Simulation summary

pyrochlore yttrium hafnate; Boltzmann equation in r²SCAN; mean width of the phonons, as a share of their frequency, in r2SCAN at 300 K: 15.6 %
rutile titania; Boltzmann equation in r²SCAN; mean width of the phonons, as a share of their frequency, in r2SCAN at 300 K: 19.4 %
tetragonal Ca4GdSe5 (calcium gadolinium selenide) (No. 139); Boltzmann equation in r²SCAN; mean width of the phonons, as a share of their frequency, in r2SCAN at 300 K: 0.8 %
Cu3SbTe4 (I-42m); Boltzmann equation in r²SCAN; mean width of the phonons, as a share of their frequency, in r2SCAN at 300 K: 1.5 %
monoclinic KVO<sub>2</sub>(SO<sub>4</sub>)·H<sub>2</sub>O (P2<sub>1</sub>/c); Boltzmann equation in r²SCAN; mean width of the phonons, as a share of their frequency, in r2SCAN at 300 K: 8.4 %
Zn2MoO4(SO3) (P21); Boltzmann equation in r²SCAN (remark: relaxed again to a c axis 7% shorter than its try's); mean width of the phonons, as a share of their frequency, in r2SCAN at 300 K: 9.7 %
monoclinic Mn<sub>2</sub>TaSe<sub>6</sub> (C2/m), temperature: 300; Boltzmann equation in r²SCAN; mean width of the phonons, as a share of their frequency, in r2SCAN at 300 K: 2.9 %; share of the lattice thermal conductivity that is tunnelling between modes in r2SCAN at 300 K: 7.90 %
rhombohedral Ge<sub>5</sub>Te<sub>6</sub> (R-3), temperature: 300; Boltzmann equation in r²SCAN; mean width of the phonons, as a share of their frequency, in r2SCAN at 300 K: 9.6 %
CeHf7O16 (P-1); Boltzmann equation in r²SCAN; mean width of the phonons, as a share of their frequency, in r2SCAN at 300 K: 1.9 %
cubic mercuric telluride (F-43m); Boltzmann equation in r²SCAN; mean width of the phonons, as a share of their frequency, in r2SCAN at 300 K: 8.2 %
tetragonal SrHgCl<sub>4</sub> (I4<sub>1</sub>/a); Boltzmann equation in r²SCAN; mean width of the phonons, as a share of their frequency, in r2SCAN at 300 K: 11.2 %
Gd3GaO6 (Cmc21), temperature: 300; Boltzmann equation in r²SCAN; mean width of the phonons, as a share of their frequency, in r2SCAN at 300 K: 2.0 %; share of the lattice thermal conductivity that is tunnelling between modes at 300 K by the Boltzmann equation in r2SCAN: 7.02 %
perovskite gadolinium indate, temperature: 300; Boltzmann equation in r²SCAN; mean width of the phonons, as a share of their frequency, in r2SCAN at 300 K: 7.3 %; share of the lattice thermal conductivity that is tunnelling between modes in r2SCAN at 300 K: 33.48 %
orthorhombic Ba<sub>3</sub>InN (Amm2), temperature: 300; Boltzmann equation in r²SCAN; mean width of the phonons, as a share of their frequency, in r2SCAN at 300 K: 5.5 %; share of the lattice thermal conductivity that is tunnelling between modes at 300 K by the Boltzmann equation in r2SCAN: 10.98 %
orthorhombic Ba<sub>2</sub>AgCoN<sub>2</sub> (Pmmm); Boltzmann equation in r²SCAN; mean width of the phonons, as a share of their frequency, in r2SCAN at 300 K: 4.7 %
low-temperature argyrodite Cu<sub>8</sub>GeS<sub>6</sub>; Boltzmann equation in r²SCAN; mean width of the phonons, as a share of their frequency, in r2SCAN at 300 K: 27.0 %
orthorhombic BaCu<sub>2</sub>Te<sub>2</sub> (Pnma); Boltzmann equation in r²SCAN; mean width of the phonons, as a share of their frequency, in r2SCAN at 300 K: 12.3 %
rhombohedral K<sub>3</sub>Au<sub>3</sub>Sb<sub>2</sub> (R-3m); Boltzmann equation in r²SCAN; mean width of the phonons, as a share of their frequency, in r2SCAN at 300 K: 23.0 %
monoclinic Tl<sub>2</sub>Ag<sub>2</sub>HfTe<sub>4</sub> (C2/m), temperature: 300; Boltzmann equation in r²SCAN; mean width of the phonons, as a share of their frequency, in r2SCAN at 300 K: 12.2 %
monoclinic Tl<sub>2</sub>Ti<sub>2</sub>O<sub>5</sub> (C2/m); Boltzmann equation in r²SCAN; mean width of the phonons, as a share of their frequency, in r2SCAN at 300 K: 10.1 %
rhombohedral KGdS<sub>2</sub> (R-3m); Boltzmann equation in r²SCAN; mean width of the phonons, as a share of their frequency, in r2SCAN at 300 K: 1.6 %
orthorhombic Cu<sub>8</sub>SiS<sub>6</sub> (Pmn2<sub>1</sub>); Boltzmann equation in r²SCAN; mean width of the phonons, as a share of their frequency, in r2SCAN at 300 K: 30.0 %
tetragonal BaTi<sub>2</sub>Nb<sub>2</sub>O<sub>6</sub> (I4/mmm), temperature: 300; Boltzmann equation in r²SCAN; mean width of the phonons, as a share of their frequency, in r2SCAN at 300 K: 1.7 %; share of the lattice thermal conductivity that is tunnelling between modes at 300 K by the Boltzmann equation in r2SCAN: 5.56 %
two-layer pseudowollastonite (CaSiO3) (C2/c); Boltzmann equation in r²SCAN; mean width of the phonons, as a share of their frequency, in r2SCAN at 300 K: 8.2 %
Cd2Ga2O5 (R3m); Boltzmann equation in r²SCAN; mean width of the phonons, as a share of their frequency, in r2SCAN at 300 K: 10.0 %
Cs2NiF6 (Fm-3m); Boltzmann equation in r²SCAN; mean width of the phonons, as a share of their frequency, in r2SCAN at 300 K: 10.1 %